| compound | symmetry | theory | result |
|---|---|---|---|
| Er2Nb3Ge4 | Pnma | r²SCAN | 4p-projected electron count per Ge site in the occupied bands 2.9; barycentre of the filled part of the Ge 4p band referenced to the Fermi energy -3.00 eV |
| Pt3Zn2Al | P-3m1 | r²SCAN | wavelength at the reflectance minimum 420 nm; reflectivity at the dip 37 % |
| C4H2N2O2STl2 | P21/c | r2SCAN+rVV10 | ΔE(VB1–VB2) 0.00 eV |
| Y2Zn2In | Cmmm | r²SCAN | real dielectric function ε1(633 nm) -0.76; imaginary part of the dielectric constant at a wavelength of 633 nm 12 |